Computed values

compound	space group	case	method	remark	result
SnTe	Cmcm	-	r2SCAN+rVV10	-	field gradient Vzz (Te) -1.01 ×10²¹ V/m²; field gradient's asymmetry (Te) 0.25
Y3Mg3PtAl2	P-62m	-	r²SCAN	-	field gradient Vzz (Pt) 1.14 ×10²¹ V/m²; field gradient's asymmetry (Pt) 0.00
Ba4Sr3Ag	P4/mmm	-	r²SCAN	-	cohesive energy 2.13 eV/atom; states at Fermi level 0.59 per eV per atom; unenhanced Sommerfeld coefficient 11.20 mJ/(mol K²); density 3.51 g/cm³
MoS2	P63/mmc	hole-type charge carriers	r2SCAN + spin-orbit coupling	-	highest power factor over relaxation time (600 K) 14 ×10¹⁰ W/(m K² s)
Dy0.8Hf0.2O1.6/1L WSe2 interface	-	-	r2SCAN with hybrid band edges	a learned potential made the glass; this method failed its lab check; 4f levels left out	electron barrier 2.931 eV; hole barrier 1.126 eV
Nb12IrSn3	Pmmm	-	r²SCAN	-	field gradient Vzz (Ir) -1.70 ×10²¹ V/m²; field gradient's asymmetry (Ir) 0.89; quadrupole coupling size (Ir) 33.5 MHz; highest NQR line (Ir) 18.8 MHz
Ni8PtGe2	Immm	-	r2SCAN + spin-orbit coupling	-	orbital moments (spins along a, Pt) 0.020 μB
Ca5Au2In	I4/mcm	-	r²SCAN	-	field gradient Vzz (Au) -15.5 ×10²¹ V/m²; field gradient's asymmetry (Au) 0.14; quadrupole coupling size (Au) 205 MHz; highest NQR line (Au) 103 MHz
Rh3IrSn4	Pm	-	r²SCAN	-	field gradient Vzz (Ir) -25.5 ×10²¹ V/m²; field gradient's asymmetry (Ir) 0.15; quadrupole coupling size (Ir) 502 MHz; highest NQR line (Ir) 252 MHz
Sr2AuGa4Al3	P-4m2	-	r²SCAN	-	field gradient Vzz (Au) -8.18 ×10²¹ V/m²; field gradient's asymmetry (Au) 0.00
Li3AgNp2Se6	C2/m	-	r²SCAN	-	field gradient Vzz (Ag) 1.26 ×10²¹ V/m²; field gradient's asymmetry (Ag) 0.51
TiIr4Zn2Sn	P4/mmm	193Ir Mössbauer spectrum	r²SCAN	-	quadrupole splitting (Ir) 1.75 mm/s; field gradient Vzz (Ir) 11.3 ×10²¹ V/m²; field gradient's asymmetry (Ir) 0.19
InTa(PO4)2(SO4)	Cc	Mg at the In position, in the growth that favours it most	r2SCAN with HSE06 band edges	further charges may be stable	formation energy with Fermi level at valence band top (charge 0) 1.15 eV
TmAcWO6	P312	Mn at the W position, in the growth that favours it most	r2SCAN with HSE06 band edges	-	formation energy with Fermi level at valence band top (charge +2) 1.68 eV; formation energy with Fermi level at valence band top (charge +1) 2.19 eV; formation energy with Fermi level at valence band top (charge 0) 3.26 eV; formation energy with Fermi level at valence band top (charge -1) 4.68 eV; formation energy with Fermi level at valence band top (charge -2) 6.17 eV; formation energy with Fermi level at valence band top (charge -3) 10.46 eV
Ca8Rh2Ir	Cm	193Ir Mössbauer spectrum	r²SCAN	-	quadrupole splitting (Ir) -0.99 mm/s; field gradient Vzz (Ir) -5.71 ×10²¹ V/m²; field gradient's asymmetry (Ir) 0.90
Ti4Pd4Au	I4/mmm	197Au Mössbauer spectrum	r²SCAN	-	quadrupole splitting (Au) -1.35 mm/s; field gradient Vzz (Au) -12.7 ×10²¹ V/m²; field gradient's asymmetry (Au) 0.00
Li8Pb3	R-3m	mobile electrons	HSE06 + spin-orbit coupling	-	Seebeck coefficient at 600 K (doping 1e+21 per cm³) 4 μV/K
Ca4Ir6O19	I23	-	r²SCAN	-	quadrupole coupling size (Ir) 239 MHz; highest NQR line (Ir) 120 MHz
VPt6Zn	P4/mmm	-	r²SCAN	-	Curie Weiss temperature 244 K
YInVCl6	P-31c	-	r2SCAN + spin-orbit coupling	-	magnetic anisotropy energy -0.017 meV per magnetic atom
La4Cu4O4Se3S	P4mm	-	GW (G0W0@r2SCAN)	-	calculated band gap 2.88 eV
ordered Mg0.5Hg0.25Cd0.25S	I-42m	N at the S position, in the growth that favours it most	r2SCAN with HSE06 band edges	-	formation energy with Fermi level at valence band top (charge 0) 4.38 eV
Ba2Rh3	P-3m1	-	r2SCAN + spin-orbit coupling	-	magnetic anisotropy constant 0.32 MJ/m³; magnetic anisotropy energy 0.10 meV per magnetic atom
WFeSi	Pnma	-	r2SCAN + spin-orbit coupling	-	orbital moments (spins along b, W) -0.004 μB; orbital moments (spins along a, W) -0.013 μB
Zr5FeRu4	P4/mmm	-	r2SCAN + spin-orbit coupling	-	orbital moments (spins along c, Fe) 0.027 μB; orbital moments (spins along a, Fe) 0.024 μB
cubic PbS(100)/tetragonal Ga2AsP(100) [zincblende (110)] heterojunction	-	-	r2SCAN+rVV10 with HSE06 band edges	this method missed its lab check	valence offset (film less substrate) 0.04 eV; conduction offset (film less substrate) -1.42 eV
amorphous Si0.64Ca0.29La0.07O1.68	-	-	r2SCAN+U with HSE06's shift	a learned potential made the glass	calculated Tauc gap 6.431 eV; refractive index at 633 nm 1.619
MnFeAs	P-62m	-	r2SCAN + spin-orbit coupling	-	magnetic anisotropy constant 0.042 MJ/m³; magnetic anisotropy energy 0.0056 meV per magnetic atom
Pt2HfGe	Cmcm	-	r²SCAN	-	field gradient's asymmetry (Ge) 0.63
K4AuICl2	P2/m	197Au Mössbauer spectrum	r2SCAN+rVV10	-	quadrupole splitting (Au) 0.44 mm/s; field gradient Vzz (Au) 4.13 ×10²¹ V/m²; field gradient's asymmetry (Au) 0.30
RbAuCl4	C2/c	-	r2SCAN + spin-orbit coupling	The holes are so heavy that they may hop rather than move in bands, which the calculation assumes	undoped conductivity over relaxation time (900 K) 2.4e-05 ×10¹⁸ per Ω m s
BaIrP	P213	-	r²SCAN	-	field gradient Vzz (Ir) 35.3 ×10²¹ V/m²; field gradient's asymmetry (Ir) 0.00